Simulation summary

crystal	symmetry	method	atomic volume [A^3/atom]
orthorhombic Ag₂PtSr₂	Cmcm	r2SCAN	26.7